{"formula": "K₂HSI", "sg": "P2₁/m, monoclinic", "xc": "DFT (LDA)", "volume per atom [Å³/atom]": 28.0}
{"formula": "Ni2AuCu3", "sg": "P4/mmm", "xc": "OFR2", "volume per atom [Å³/atom]": 11.9}